Task: estimate the r2SCAN+rVV10//rev-vdW-DF2 result for SiH3N(C(CH3)(NCH3))(CH3) on CoSi2(111) with Si termination (remark: the same calculation in rev-vdW-DF2 missed its lab check on binding energies).
Answer: Gibbs free energy change on adsorption (harmonic) at 200 °C and 10 Pa 0.27 eV, Gibbs free energy change on adsorption (harmonic) at 300 °C and 10 Pa 0.57 eV and Gibbs free energy change on adsorption (harmonic) at 400 °C and 10 Pa 0.87 eV

Q: What does r2SCAN+rVV10//rev-vdW-DF2 give for CH3OH adsorbed on Al/Ir-terminated IrAl(110) (remark: the same calculation in rev-vdW-DF2 missed its lab check on binding energies)?
A: The Gibbs free energy change on adsorption (harmonic) at 200 °C and 10 Pa is 0.32 eV, the Gibbs free energy change on adsorption (harmonic) at 300 °C and 10 Pa is 0.56 eV and the Gibbs free energy change on adsorption (harmonic) at 400 °C and 10 Pa is 0.79 eV.

Q: What does rev-vdW-DF2 give for CH3N(CH3)CH2C(CH3)O on the Al-terminated (001) surface of θ-phase CuAl2 (remark: this method missed its lab check on binding energies)?
A: The Gibbs free energy change on adsorption (harmonic) at 200 °C and 10 Pa is -1.29 eV, the Gibbs free energy change on adsorption (harmonic) at 300 °C and 10 Pa is -0.96 eV and the Gibbs free energy change on adsorption (harmonic) at 400 °C and 10 Pa is -0.63 eV.

Q: What does r2SCAN+rVV10//rev-vdW-DF2 give for RhF6 on the Al/Rh-terminated (110) surface of RhAl (remark: the same calculation in rev-vdW-DF2 missed its lab check on binding energies; some starts fell apart, so it may be short-lived)?
A: The Gibbs free energy change on adsorption (harmonic) at 200 °C and 10 Pa is -4.84 eV, the Gibbs free energy change on adsorption (harmonic) at 300 °C and 10 Pa is -4.61 eV and the Gibbs free energy change on adsorption (harmonic) at 400 °C and 10 Pa is -4.38 eV.

Q: What does RPBE//rev-vdW-DF2 give for IrF5 adsorbed on Si-terminated IrSi(011) (axes b < a < c) (remark: the same calculation in rev-vdW-DF2 missed its lab check on binding energies; some starts fell apart, so it may be short-lived)?
A: The Gibbs free energy change on adsorption (harmonic) at 200 °C and 10 Pa is -2.95 eV, the Gibbs free energy change on adsorption (harmonic) at 300 °C and 10 Pa is -2.65 eV and the Gibbs free energy change on adsorption (harmonic) at 400 °C and 10 Pa is -2.36 eV.

Task: estimate the optB88-vdW//rev-vdW-DF2 result for CH3NH2 adsorbed on Si-terminated Mo3Si(110) (remark: the same calculation in rev-vdW-DF2 missed its lab check on binding energies).
Answer: Gibbs free energy change on adsorption (harmonic) at 200 °C and 10 Pa 0.00 eV, Gibbs free energy change on adsorption (harmonic) at 300 °C and 10 Pa 0.26 eV and Gibbs free energy change on adsorption (harmonic) at 400 °C and 10 Pa 0.51 eV

Q: What does r2SCAN+rVV10//rev-vdW-DF2 give for TiCpCl3 adsorbed on Si-terminated C54-TiSi2(111) (remark: the same calculation in rev-vdW-DF2 missed its lab check on binding energies)?
A: The Gibbs free energy change on adsorption (harmonic) at 200 °C and 10 Pa is 0.71 eV, the Gibbs free energy change on adsorption (harmonic) at 300 °C and 10 Pa is 0.97 eV and the Gibbs free energy change on adsorption (harmonic) at 400 °C and 10 Pa is 1.23 eV.

Q: What does r2SCAN+rVV10//rev-vdW-DF2 give for Al(C2H5)2I adsorbed on the Al-terminated (110) surface of γ-TiAl (remark: the same calculation in rev-vdW-DF2 missed its lab check on binding energies; some starts fell apart, so it may be short-lived; the slab's lower magnetic state isn't used)?
A: The Gibbs free energy change on adsorption (harmonic) at 200 °C and 10 Pa is -0.20 eV, the Gibbs free energy change on adsorption (harmonic) at 300 °C and 10 Pa is 0.09 eV and the Gibbs free energy change on adsorption (harmonic) at 400 °C and 10 Pa is 0.38 eV.

Task: estimate the optB88-vdW//rev-vdW-DF2 result for NH3 adsorbed on Ir(111) (remark: the same calculation in rev-vdW-DF2 missed its lab check on binding energies).
Answer: Gibbs free energy change on adsorption (harmonic) at 200 °C and 10 Pa -0.11 eV, Gibbs free energy change on adsorption (harmonic) at 300 °C and 10 Pa 0.11 eV and Gibbs free energy change on adsorption (harmonic) at 400 °C and 10 Pa 0.33 eV

Q: What does optB88-vdW//rev-vdW-DF2 give for CH3NCH2* on Rh(111) (remark: the same calculation in rev-vdW-DF2 missed its lab check on binding energies)?
A: The Gibbs free energy change on adsorption (harmonic) at 200 °C and 10 Pa is -0.36 eV, the Gibbs free energy change on adsorption (harmonic) at 300 °C and 10 Pa is -0.08 eV and the Gibbs free energy change on adsorption (harmonic) at 400 °C and 10 Pa is 0.19 eV.

Q: What does optB88-vdW//rev-vdW-DF2 give for Mo((CH3)3CN)2(N(CH3)2)2 adsorbed on Mo(321) (remark: the same calculation in rev-vdW-DF2 missed its lab check on binding energies; some starts fell apart, so it may be short-lived)?
A: The Gibbs free energy change on adsorption (harmonic) at 200 °C and 10 Pa is -2.88 eV, the Gibbs free energy change on adsorption (harmonic) at 300 °C and 10 Pa is -2.49 eV and the Gibbs free energy change on adsorption (harmonic) at 400 °C and 10 Pa is -2.11 eV.

Q: What does rev-vdW-DF2 give for SiH3N(CH3)2 adsorbed at the Ni-terminated (100) face of δ-Ni2Si, with axes b < a < c (remark: this method missed its lab check on binding energies; some starts fell apart, so it may be short-lived)?
A: The Gibbs free energy change on adsorption (harmonic) at 200 °C and 10 Pa is -0.81 eV, the Gibbs free energy change on adsorption (harmonic) at 300 °C and 10 Pa is -0.51 eV and the Gibbs free energy change on adsorption (harmonic) at 400 °C and 10 Pa is -0.22 eV.

Q: What does rev-vdW-DF2 give for BHCl2* on W(110) (remark: this method missed its lab check on binding energies)?
A: The Gibbs free energy change on adsorption (harmonic) at 200 °C and 10 Pa is -1.16 eV, the Gibbs free energy change on adsorption (harmonic) at 300 °C and 10 Pa is -0.90 eV and the Gibbs free energy change on adsorption (harmonic) at 400 °C and 10 Pa is -0.63 eV.

Task: estimate the r2SCAN+rVV10//rev-vdW-DF2 result for cyclo[CH2CH2CH2CHCH] adsorbed on Al/Co-terminated CoAl(110) (remark: the same calculation in rev-vdW-DF2 missed its lab check on binding energies; the slab's lower magnetic state isn't used).
Answer: Gibbs free energy change on adsorption (harmonic) at 200 °C and 10 Pa -0.32 eV, Gibbs free energy change on adsorption (harmonic) at 300 °C and 10 Pa -0.04 eV and Gibbs free energy change on adsorption (harmonic) at 400 °C and 10 Pa 0.23 eV

Q: What does r2SCAN+rVV10//rev-vdW-DF2 give for CH2NH* on Ru(0001) (remark: the same calculation in rev-vdW-DF2 missed its lab check on binding energies)?
A: The Gibbs free energy change on adsorption (harmonic) at 200 °C and 10 Pa is -0.81 eV, the Gibbs free energy change on adsorption (harmonic) at 300 °C and 10 Pa is -0.54 eV and the Gibbs free energy change on adsorption (harmonic) at 400 °C and 10 Pa is -0.27 eV.

Q: What does rev-vdW-DF2 give for atomic Cl adsorbate/Co(0001) system (remark: this method missed its lab check on binding energies)?
A: The Gibbs free energy change on adsorption (harmonic) at 200 °C and 10 Pa is -2.78 eV, the Gibbs free energy change on adsorption (harmonic) at 300 °C and 10 Pa is -2.57 eV and the Gibbs free energy change on adsorption (harmonic) at 400 °C and 10 Pa is -2.37 eV.

Task: estimate the optB88-vdW//rev-vdW-DF2 result for SiCl3N(CH3)2 on (010)-oriented ScSi with a mixed Sc/Si terminating layer (crystal axes chosen so that c < a < b) (remark: the same calculation in rev-vdW-DF2 missed its lab check on binding energies; some starts fell apart, so it may be short-lived).
Answer: Gibbs free energy change on adsorption (harmonic) at 200 °C and 10 Pa 0.16 eV, Gibbs free energy change on adsorption (harmonic) at 300 °C and 10 Pa 0.43 eV and Gibbs free energy change on adsorption (harmonic) at 400 °C and 10 Pa 0.69 eV

Task: estimate the optB88-vdW//rev-vdW-DF2 result for NH3 adsorbed on the Si-terminated (10-11) surface of hexagonal MoSi2 (remark: the same calculation in rev-vdW-DF2 missed its lab check on binding energies).
Answer: Gibbs free energy change on adsorption (harmonic) at 200 °C and 10 Pa 0.29 eV, Gibbs free energy change on adsorption (harmonic) at 300 °C and 10 Pa 0.52 eV and Gibbs free energy change on adsorption (harmonic) at 400 °C and 10 Pa 0.75 eV

Q: What does optB88-vdW//rev-vdW-DF2 give for AlH(CH3)Cl on the Al/Sc-terminated (111) surface of Al3Sc (remark: the same calculation in rev-vdW-DF2 missed its lab check on binding energies; some starts fell apart, so it may be short-lived)?
A: The Gibbs free energy change on adsorption (harmonic) at 200 °C and 10 Pa is -0.40 eV, the Gibbs free energy change on adsorption (harmonic) at 300 °C and 10 Pa is -0.14 eV and the Gibbs free energy change on adsorption (harmonic) at 400 °C and 10 Pa is 0.12 eV.

Q: What does r2SCAN+rVV10//rev-vdW-DF2 give for surface-bound I atom on Al-terminated Al3Ti(110) (remark: the same calculation in rev-vdW-DF2 missed its lab check on binding energies)?
A: The Gibbs free energy change on adsorption (harmonic) at 200 °C and 10 Pa is -1.77 eV, the Gibbs free energy change on adsorption (harmonic) at 300 °C and 10 Pa is -1.56 eV and the Gibbs free energy change on adsorption (harmonic) at 400 °C and 10 Pa is -1.36 eV.

Q: What does r2SCAN+rVV10//rev-vdW-DF2 give for N2* on Cu(111) (remark: the same calculation in rev-vdW-DF2 missed its lab check on binding energies)?
A: The Gibbs free energy change on adsorption (harmonic) at 200 °C and 10 Pa is 0.75 eV, the Gibbs free energy change on adsorption (harmonic) at 300 °C and 10 Pa is 0.92 eV and the Gibbs free energy change on adsorption (harmonic) at 400 °C and 10 Pa is 1.08 eV.

Task: estimate the optB88-vdW//rev-vdW-DF2 result for Al(N(CH3)2)F2 fragment on the aluminum-terminated RuAl(100) surface (remark: the same calculation in rev-vdW-DF2 missed its lab check on binding energies).
Answer: Gibbs free energy change on adsorption (harmonic) at 200 °C and 10 Pa -1.58 eV, Gibbs free energy change on adsorption (harmonic) at 300 °C and 10 Pa -1.28 eV and Gibbs free energy change on adsorption (harmonic) at 400 °C and 10 Pa -0.99 eV

Task: estimate the r2SCAN+rVV10//rev-vdW-DF2 result for CH2NH* on Si-terminated NiSi2(111) (remark: the same calculation in rev-vdW-DF2 missed its lab check on binding energies).
Answer: Gibbs free energy change on adsorption (harmonic) at 200 °C and 10 Pa -0.26 eV, Gibbs free energy change on adsorption (harmonic) at 300 °C and 10 Pa 0.01 eV and Gibbs free energy change on adsorption (harmonic) at 400 °C and 10 Pa 0.27 eV

Q: What does RPBE//rev-vdW-DF2 give for HCN* on Al-terminated Al3Ta(110) (remark: the same calculation in rev-vdW-DF2 missed its lab check on binding energies)?
A: The Gibbs free energy change on adsorption (harmonic) at 200 °C and 10 Pa is 0.67 eV, the Gibbs free energy change on adsorption (harmonic) at 300 °C and 10 Pa is 0.93 eV and the Gibbs free energy change on adsorption (harmonic) at 400 °C and 10 Pa is 1.19 eV.

Task: estimate the r2SCAN+rVV10//rev-vdW-DF2 result for CH2CNH on the Ni/Si-terminated (111) surface of NiSi (remark: the same calculation in rev-vdW-DF2 missed its lab check on binding energies).
Answer: Gibbs free energy change on adsorption (harmonic) at 200 °C and 10 Pa -1.50 eV, Gibbs free energy change on adsorption (harmonic) at 300 °C and 10 Pa -1.20 eV and Gibbs free energy change on adsorption (harmonic) at 400 °C and 10 Pa -0.91 eV

Q: What does r2SCAN+rVV10//rev-vdW-DF2 give for SiCl2F2 adsorbed on Si-terminated MnP-type RhSi(011) (axes b < a < c) (remark: the same calculation in rev-vdW-DF2 missed its lab check on binding energies)?
A: The Gibbs free energy change on adsorption (harmonic) at 200 °C and 10 Pa is 0.75 eV, the Gibbs free energy change on adsorption (harmonic) at 300 °C and 10 Pa is 0.99 eV and the Gibbs free energy change on adsorption (harmonic) at 400 °C and 10 Pa is 1.22 eV.

Q: What does rev-vdW-DF2 give for cyclic CH(CH2CH3)CH2CH2CH2CH2 adsorbed on the Ni(111) surface (remark: this method missed its lab check on binding energies)?
A: The Gibbs free energy change on adsorption (harmonic) at 200 °C and 10 Pa is 0.47 eV, the Gibbs free energy change on adsorption (harmonic) at 300 °C and 10 Pa is 0.73 eV and the Gibbs free energy change on adsorption (harmonic) at 400 °C and 10 Pa is 0.98 eV.

Task: estimate the rev-vdW-DF2 result for HiPr-amd adsorbed on Al/Ni-terminated NiAl(110) (HiPr-amd: N,N'-diisopropylacetamidine) (remark: this method missed its lab check on binding energies).
Answer: Gibbs free energy change on adsorption (harmonic) at 200 °C and 10 Pa 0.08 eV, Gibbs free energy change on adsorption (harmonic) at 300 °C and 10 Pa 0.37 eV and Gibbs free energy change on adsorption (harmonic) at 400 °C and 10 Pa 0.67 eV

Q: What does RPBE//rev-vdW-DF2 give for CH3NH2* on Si-terminated t-WSi2(112) (remark: the same calculation in rev-vdW-DF2 missed its lab check on binding energies)?
A: The Gibbs free energy change on adsorption (harmonic) at 200 °C and 10 Pa is 0.52 eV, the Gibbs free energy change on adsorption (harmonic) at 300 °C and 10 Pa is 0.77 eV and the Gibbs free energy change on adsorption (harmonic) at 400 °C and 10 Pa is 1.01 eV.